## PdAg4Zn5 in P4/mmm, No. 123
PBEsol results
formation energy: -0.16 eV/atom

## YB in R-3m, No. 166, Y_i⁰, 28-site supercell
r2SCAN results
largest atomic shift in the host crystal: 0.177 Å

## NbWS3Se, sheet
r2SCAN+SOC results
remark: doubtful
work function: 6.00 eV

## MgCdSTe in Pmc21
SevenNet-0 (machine-learned potential) results
volume: 29.5 Å³ per atom

## (10-11) Ta12Cr surface in R-3m, No. 166, 13.8 Å thick film
r2SCAN results
work function: 4.14 eV

## BiRhBr6 in C2, No. 5, sheet, 2-layer stack
TM results
remark: doubtful
directionally averaged hole effective mass (harmonic mean): 4.132 m_e

## YSc2N3 in Pmmn, No. 59, Hf_Sc (site 1 of 2), 1/8 substitution
LDA results
remark: doubtful: it includes the strain energy of another functional's geometry
ΔE_sub: -0.77 eV

## Y2ScNiCu2Al3 in Amm2, neutral Sc-on-Y antisite, 36-atom cell, from the pure elements
HSE06 results
remark: doubtful: it includes the strain energy of another functional's geometry
ΔE_f: -0.03 eV

## ε-tantalum nitride in P-62m, No. 189
rev-vdW-DF2 results
density of states within about 0.4 eV of the Fermi energy: 0.112 states/eV per atom

## TiAl2 in Cmmm, Ru substituting for Al (site 1 of 3), 4.17% Ru
optB88-vdW results
density of states within about 0.4 eV of the Fermi energy: 0.564 states/eV per atom

## (110) Pd5Zn4Al surface in P4/mmm, No. 123, 4.4 Å thick film
r2SCAN results
surface energy γ: 1.35 J/m2

## Ca3Zn9InGa2 in Fmm2
SevenNet-0 (machine-learned potential) results
formation energy: -0.30 eV/atom

## NiLi6 in C2/m, No. 12
MS-PBEl results
calculated electronic band gap: 0.00 eV

## (11-20) ordered Cd0.5Hg0.5S0.25Se0.75 surface in P3m1, No. 156, 10.7 Å thick film
HISS results
calculated smallest valence-to-conduction band gap at the same k-point: 2.026 eV

## (100) ordered Cd0.2Hg0.8Te surface in Imm2, No. 44, 4.6 Å thick film
HSE06 results
valence band maximum below the vacuum level: 5.53 eV

## ZrTi2In5 in I4/mmm, No. 139, Zr_In⁰ (next to 6 In, 4 Ti and 2 Zr), 32-atom cell, μ_i = μ_i(pure element)
PET-MAD-S 1.6 (machine-learned potential) results
ΔE_f: 0.35 eV

## Zr5Ti2N7 in I4/mmm, No. 139, Nb_Ti, x_Nb = 25%
HSEsol results
density of states within about 0.4 eV of the Fermi energy: 0.313 states/eV per atom

## (110) VIr3In2 surface in P4/mmm, No. 123, 8.2 Å thick film
r2SCAN results
density of states within about 0.2 eV of the Fermi energy: 0.653 states/eV per atom

## SrPtGa in P-6m2
PBEsol results
elastic stiffness c13: 43.50 GPa
elastic stiffness c33: 62.52 GPa
elastic stiffness c44: 24.08 GPa
Voigt-Reuss-Hill Poisson ratio ν_VRH: 0.369
speed of sound (longitudinal, polycrystalline): 3.352 km/s
transverse sound velocity v_t of the polycrystalline aggregate: 1.525 km/s

## Sn2GeS2Se4 in P3m1, No. 156, Ga_Sn (next to 3 S and 3 Se), 1/8 substitution
PET-OMat-S+D3(BJ) (machine-learned potential) results
remark: doubtful: it relaxed to a cell whose proportions differ from the given one's by over 8%
ΔE_sub: 0.44 eV

## Y2ZnAl in Fm-3m, No. 225, Ga_Zn, 1/8 substitution
HSE06 results
density of states within about 0.4 eV of the Fermi energy: 0.454 states/eV per atom

## Ni2Sn3, (0001) film, about 12 Å thick, with Al for the outermost Sn
HSE12s results
calculated electronic band gap: 0.00 eV

## ordered Zn0.6Cd0.4S0.8Se0.2 in P1, No. 1
BEEF-vdW results
electron effective mass m*: 0.14 m_e

## Sr2Cu6As5 in I4/mmm, No. 139, Cu_As⁰ (site 2 of 3), 26-atom cell, μ_i = μ_i(pure element)
PET-MAD-S 1.6 (machine-learned potential) results
ΔE_f: 1.14 eV

## (100) ordered BeSn0.5Si0.5P2 surface in I-4, No. 82, 5.2 Å thick film
HISS results
electron affinity χ: 4.46 eV

## MnPd2O6 in P-31m, No. 162, V_Pd⁰, 27-site supercell
optB86b-vdW+U results
total spin moment m_s of the cell: 4.999 μ_B
largest local spin magnetic moment μ_spin: 2.795 μ_B

## YAlSi2 in P-3m1, No. 164
MACE-MPA-0 (machine-learned potential) results
formation energy: -0.46 eV/atom

## HfRh3Ge2 in P63/mmc, No. 194
PET-MAD-S 1.6 (machine-learned potential) results
min. optical phonon freq. at Γ (imag. as negative): 65.40 1/cm

## Be2Zn3SSe4 in Cm, No. 8
HISS results
remark: doubtful
electron effective mass m*: 0.20 m_e

## Hf2S3, (010) film, ≈11-Å-thick layer
r2SCAN results
density of states within about 0.2 eV of the Fermi energy: 0.399 states/eV per atom

## TaTi5C4Si2 in P-3m1, No. 164, W_Ti (site 1 of 3), 1/20 substitution
PBEsol results
density of states within about 0.4 eV of the Fermi energy: 0.323 states/eV per atom

## VCr2AlB4 in Pmmm, No. 47, W_Cr, 1/8 substitution
HSE06 results
density of states within about 0.4 eV of the Fermi energy: 0.243 states/eV per atom